At the r2SCAN ΔSCF level, an O atom (of a hydroxyl; neighbours Zn at 1.99 Å (which has 5 O), Ga at 2.01 Å (5 O), Zn at 2.25 Å (4 O); H at 0.989 Å; 0.99 Å from the defect) at interstitial H (charge +1; as a hydroxyl; nearest metals Ga at 2.5 Å, Zn at 2.5 Å, Zn at 2.7 Å, Ga at 2.7 Å and Ga at 2.8 Å) in am-InGaZnO4 (remark: a learned potential made the glass; includes a lasting rearrangement of the glass; without the cell's charged background, about 0.2 eV higher per unit of positive charge) shows an oxygen 1s core-level binding energy minus its mean value in the film without defects of 1.06 eV.
According to LAK ΔSCF on r2SCAN geometries, a hydroxyl's O at interstitial H (charge -1; with two electrons trapped on metals) in a-In–Ga–Zn–O with cation ratio In:Ga:Zn = 2:2:1 (remark: a learned potential made the glass; without the cell's charged background, about 0.2 eV higher per unit of positive charge; some sites may ionize in a larger cell; some sites aren't minima in HSE06; some sites include a lasting rearrangement of the glass; most sites are probably less stable than at charge +1) has an average O 1s chemical shift for oxygen bonded to 3 In (6 sites, relative to the mean oxygen binding energy in the defect-free film) of 0.94 eV, an average O 1s binding energy of the 4 sites bonded to 1 In and 1 Ga minus the average for O in the defect-free film of 1.42 eV and a mean O 1s core-level binding-energy shift over the 4 sites bonded to 1 In, 1 Ga and 1 Zn (relative to the O mean in the defect-free film) of 1.35 eV.
At the PBEsol ΔSCF on HSE06 geometries level, an O atom (bonded to 1 Si at 1.61 Å and 1 Zr at 1.95 Å with an angle of 159°; 0.1 Å into the amorphous Hf0.5Zr0.5O2 from the interface) in a stack of amorphous Hf0.5Zr0.5O2 on amorphous SiO2 (remark: atoms' shifts narrowly missed their lab check; one small model of the interface) shows an O 1s core-electron binding energy shift (ΔCEBE), with the a-Hf0.5Zr0.5O2 interior average set to zero of 0.08 eV, an initial-state shift ΔE_B of the O 1s level relative to its mean in the interior of the amorphous Hf0.5Zr0.5O2 of -0.61 eV and an O 1s final-state shift vs. the mean BE inside the a-Hf0.5Zr0.5O2 layer of 0.69 eV.
At the HSE06 ΔSCF on r2SCAN+rVV10 geometries level, an O atom (bonded to C, and to Hf of the surface; accepting an H bond from O) of intact adsorbed acetylacetone (enol) on bare (001) surface of monoclinic HfO2 (at a coverage of 0.95/nm²) (remark: not checked against measurements; the surface is metastable, as it has a lower form; at best metastable, as a reacted form is lower; a bond of the surface opens) shows a core-level shift (CLS) of O 1s with respect to O bound to C in the free acetylacetone molecule of 0.18 eV.
According to r2SCAN ΔSCF, a hydroxyl's O at interstitial H (charge +1) in a-In–Ga–Zn–O with cation ratio In:Ga:Zn = 5:1:6 (remark: a learned potential made the glass; without the cell's charged background, about 0.2 eV higher per unit of positive charge; some sites include a lasting rearrangement of the glass) has an O 1s ⟨ΔE_b⟩ over 16 sites (zero at the mean O binding energy of the film without defects) of 1.58 eV, an E_b(O 1s, lowest of 16 sites) − E_b(O 1s, defect-free film mean) of 1.15 eV, a ΔBE(O 1s) relative to the O mean in the defect-free film (max of 16 sites) of 2.09 eV, an average O 1s binding energy of the 8 sites bonded to 2 In and 1 Zn minus the average for O in the defect-free film of 1.57 eV and an average O 1s binding energy of the 5 sites bonded to 1 In and 2 Zn minus the average for O in the defect-free film of 1.41 eV.
At the HSE06 ΔSCF on r2SCAN+rVV10 geometries level, an O atom (in C11H20O2; bonded to H and C; donating an H bond to O) of reacted 2,2,6,6-tetramethyl-3,5-heptanedione (enol) (turned into C12H23O2 (with CH3 from the slab, on Si)) on amorphous SiO2 with 4.1 Si-CH3 groups/nm² (at a coverage of 0.34/nm²) (remark: not checked against measurements; one small patch, and a learned potential made the glass; other products may be lower) shows a core-level O 1s binding-energy shift (relative to O bonded to H and C in gaseous Hthd) of -1.00 eV.
At the r2SCAN ΔSCF on HSE06 geometries level, an O atom (bonded to 3 Al at 1.80 to 1.98 Å; 4.7 Å from the defect's centre; 1.2 Å into the amorphous Al2O3 from the interface) at an O vacancy (charge +2; 2.0 Å into the amorphous Al2O3 from the interface) in a stack of Al2O3 on InGaZnO4 (both amorphous) (remark: atoms' shifts narrowly missed their lab check; one small model of the interface; includes a wider rearrangement of the stack; the band offset between the layers probably has the wrong sign; not converged with the cell's size) shows an O 1s CLS vs. mean BE inside defect-free a-InGaZnO4 of 1.26 eV.
According to HSE06 ΔSCF on r2SCAN geometries, an O atom (neighbours In at 2.09 Å (which has 5 O), In at 2.10 Å (5 O), In at 2.21 Å (6 O); 2.7 Å from the defect) at an O vacancy holding one H (charge +1; as H on metal; the missing O was bonded to 3 In and 1 Zn; nearest metals In at 2.1 Å, In at 2.2 Å, Zn at 2.4 Å, In at 2.8 Å and In at 3.4 Å) in amorphous In-Ga-Zn oxide (In:Ga:Zn = 10:1:1) (remark: not checked against measurements; a learned potential made the glass; without the cell's charged background, about 0.2 eV higher per unit of positive charge) has an oxygen 1s core-level binding energy minus its mean value in the film without defects of -0.20 eV.
At the LAK ΔSCF on r2SCAN geometries level, an O atom (neighbours Ga at 1.90 Å (which has 4 O), Ga at 1.93 Å (5 O), Ga at 1.93 Å (4 O)) in am-Ga2O3 (pristine, quenched model 2) (remark: not checked against measurements; a learned potential made the glass) shows an oxygen 1s core-level binding energy minus its mean value in the film without defects of 0.40 eV.
According to HSE06 ΔSCF on r2SCAN+rVV10 geometries, an O atom (bonded to H and C, and to Zn of the surface; donating an H bond to O) of intact adsorbed MeOH on hydroxylated wurtzite ZnO(0001), with 5.6 bridging OH per nm² (coverage 0.92 per nm²) (remark: not checked against measurements; the slab has an unscreened polarization field; a bond of the surface opens) has an O 1s core-electron binding energy shift (ΔCEBE) relative to O bonded to H and C in an isolated methanol molecule of -3.08 eV.
According to LAK ΔSCF on r2SCAN geometries, an O atom (neighbours Zn at 1.89 Å (which has 4 O), In at 2.07 Å (4 O), In at 2.15 Å (6 O); 2.56 Å from the defect) at interstitial H (charge -1; as H on metal; nearest metals In at 1.8 Å, In at 2.0 Å, Ga at 2.8 Å, Zn at 3.3 Å and Zn at 3.4 Å) in a-In–Ga–Zn–O with cation ratio In:Ga:Zn = 4:2:3 (remark: not checked against measurements; a learned potential made the glass; usually not the lowest form at this charge; includes a lasting rearrangement of the glass; without the cell's charged background, about 0.2 eV higher per unit of positive charge) has an oxygen 1s core-level binding energy minus its mean value in the film without defects of -0.42 eV.
According to r2SCAN ΔSCF, an O atom (bonded to 1 Al at 2.00 Å and 5 Ti at 2.23 to 2.38 Å; bonded to the added Al; in the electrode's outer plane) at Al on N's site (2.0 Å into the monoclinic ZrO2(010) from the electrode's outer plane) in a stack of monoclinic ZrO2(010) between TiN(001) electrodes with 5.5 more O per nm² (remark: atoms' shifts narrowly missed their lab check; one small model of the interface; includes a wider rearrangement of the stack; atoms move off their sites; the shift's zero is unsure by a few tenths of an eV) has an O 1s BE shift (zero at the mean line of defect-free monoclinic ZrO2(010), 3–5.5 Å from the metal) of 0.37 eV.
At the r2SCAN ΔSCF level, the O atom (of those within 4 Å) whose 1s level changes most at an O vacancy holding one H (charge +1) in amorphous oxide of In and Zn in the atomic ratio 2:1 (remark: not checked against measurements; a learned potential made the glass; without the cell's charged background, about 0.2 eV higher per unit of positive charge; some sites include a lasting rearrangement of the glass) shows an O 1s ⟨ΔE_b⟩ over 6 sites (zero at the mean O binding energy of the film without defects) of 0.10 eV, an E_b(O 1s, lowest of 6 sites) − E_b(O 1s, defect-free film mean) of -0.27 eV and a ΔBE(O 1s) relative to the O mean in the defect-free film (max of 6 sites) of 0.57 eV.
At the HSE06 ΔSCF on r2SCAN geometries level, an O atom (of a hydroxyl; neighbours Ga at 2.03 Å (which has 5 O), Ga at 2.05 Å (5 O), Zn at 2.22 Å (5 O); H at 0.981 Å; 0.98 Å from the defect) at interstitial H (charge +1; as a hydroxyl; nearest metals Ga at 2.4 Å, Ga at 2.4 Å, Zn at 2.4 Å, Ga at 2.7 Å and Zn at 2.9 Å) in a-In–Ga–Zn–O with cation ratio In:Ga:Zn = 1:2:1 (remark: a learned potential made the glass; without the cell's charged background, about 0.2 eV higher per unit of positive charge) shows an oxygen 1s core-level binding energy minus its mean value in the film without defects of 1.00 eV.
At the r2SCAN ΔSCF on HSE06 geometries level, an O atom (bonded to 1 H at 0.98 Å and 2 Si at 1.77 to 1.78 Å; bonded to the added H; 4.8 Å into the amorphous SiO2 from the interface) at interstitial H (charge +1; 5.4 Å into the amorphous SiO2 from the interface) in a stack of structural model 2 of SiO2 on (001)-oriented Si (remark: atoms' shifts narrowly missed their lab check; one small model of the interface; a final state kept from drawing electrons into an empty level) shows an E_B(O 1s, with defect) − E_B(O 1s, same atom without defect) of 4.03 eV.
According to PBEsol ΔSCF on HSE06 geometries, an O atom (bonded to 2 Si at 1.59 to 1.61 Å with an angle of 153°; 4.7 Å into the amorphous SiO2 from the interface at the Si face (0001) of 4H-SiC) in a stack of SiO2 on the polar planes of SiC (4H polytype) (remark: atoms' shifts narrowly missed their lab check; one small model of the interface) has an O 1s core-electron binding energy shift (ΔCEBE), with the a-SiO2 interior average set to zero of -0.27 eV, an initial-state shift ΔE_B of the O 1s level relative to its mean in the interior of the amorphous SiO2 of -0.25 eV and an O 1s final-state shift vs. the mean BE inside the a-SiO2 layer of -0.02 eV.
At the HSE06 ΔSCF level, an O atom (bonded to 1 Si at 1.59 Å and 1 Ga at 1.76 Å with an angle of 131°; 1.1 Å into the amorphous SiO2 from the interface) in a stack of amorphous SiO2 on the (010) surface of β-Ga2O3 (remark: atoms' shifts narrowly missed their lab check; one small model of the interface; includes this model's interface dipole) shows an O 1s BE shift vs. the mean BE inside β-Ga2O3 of 0.07 eV.
According to PBEsol ΔSCF on HSE06 geometries, an O atom (bonded to 3 Hf at 2.06 to 2.22 Å; 1.7 Å from the defect's centre; 2.6 Å into the amorphous HfO2 from the interface) at an O vacancy (charge +2; 4.1 Å into the amorphous HfO2 from the interface) in a stack of HfO2 on Al2O3 (both amorphous) (remark: atoms' shifts narrowly missed their lab check; one small model of the interface) has an E_B(O 1s, with defect) − E_B(O 1s, same atom without defect) of 0.53 eV, an initial-state O 1s binding energy shift relative to the same atom in the defect-free structure of 0.52 eV and a final-state relaxation contribution to the O 1s BE shift vs. the same atom with no defect of 0.01 eV.
At the LAK ΔSCF on r2SCAN geometries level, an O atom (neighbours Zn at 1.88 Å (which has 4 O), Zn at 1.92 Å (4 O), In at 2.27 Å (6 O), Zn at 2.47 Å (4 O); 2.57 Å from the defect) at an O vacancy holding one H (charge -1; as H on metal; the missing O was bonded to 4 Zn; nearest metals Zn at 1.1 Å, Zn at 1.6 Å, Zn at 2.2 Å, Zn at 3.2 Å and Zn at 3.3 Å) in a-In–Ga–Zn–O with cation ratio In:Ga:Zn = 1:1:4 (remark: not checked against measurements; a learned potential made the glass; metals trap two of the electrons, and in HSE06 such forms are almost never as stable as charge +1; includes a lasting rearrangement of the glass; without the cell's charged background, about 0.2 eV higher per unit of positive charge) shows an oxygen 1s core-level binding energy minus its mean value in the film without defects of -0.86 eV.
At the HSE06 ΔSCF on r2SCAN geometries level, an O atom (neighbours Ga at 1.89 Å (which has 5 O), Zn at 1.96 Å (4 O), Zn at 2.02 Å (4 O)) in a-In–Ga–Zn–O with cation ratio In:Ga:Zn = 2:1:3 (pristine, quenched model 1) (remark: not checked against measurements; a learned potential made the glass) shows an oxygen 1s core-level binding energy minus its mean value in the film without defects of 0.16 eV.
At the HSE06 ΔSCF level, an O atom (bonded to 3 Hf at 2.02 to 2.09 Å; 2.9 Å from the defect's centre; 3.2 Å into the monoclinic HfO2 from the interface) at an O vacancy with added 2 H (charge -2; 1.2 Å into the monoclinic HfO2 from the interface) in a stack of monoclinic HfO2(001) film on an amorphous SiO2 substrate (remark: atoms' shifts narrowly missed their lab check; one small model of the interface) shows an E_B(O 1s, with defect) − E_B(O 1s, same atom without defect) of -0.62 eV.
According to r2SCAN ΔSCF on r2SCAN+rVV10 geometries, an O atom (bonded to H and C, and to Ru of the surface; donating an H bond to O) of intact adsorbed acetylacetone (enol) on bare Ru(0001) slab (at a coverage of 0.99/nm²) (remark: not checked against measurements) has a core-level O 1s binding-energy shift (relative to O bonded to H and C in gaseous Hacac, after adding the adsorbate-free surface's work function) of -0.99 eV, an initial-state part of the O 1s shift (relative to O bonded to H and C in gaseous Hacac, after adding the adsorbate-free surface's work function) of 1.81 eV and a final-state (screening) part of the O 1s shift (relative to O bonded to H and C in gaseous Hacac, after adding the adsorbate-free surface's work function) of -2.80 eV.
At the HSE06 ΔSCF level, an O atom (bonded to 3 Al at 1.79 to 1.91 Å; 1.1 Å into the amorphous Al2O3 from the SiO2/Al2O3 interface nearest the channel's lower face) in a stack of Si(001)/SiO2/Al2O3 stack (remark: atoms' shifts narrowly missed their lab check; one small model of the interface; includes this model's interface dipole) shows a ΔE_B(O 1s) relative to the average inside the amorphous SiO2 on the upper channel face of -1.21 eV.
According to PBEsol ΔSCF on r2SCAN geometries, the (H_{i} + O_{i}) complex in α-aluminium oxide (charge -1, atom: O with 1 H at 0.99 Å, 3 Al at 1.88 to 1.92 Å and 3 O at 2.08 to 2.32 Å, 1.0 Å from the defect) (remark: such values missed their lab check) has an O 1s XPS chemical shift relative to the defect-free host of -0.15 eV.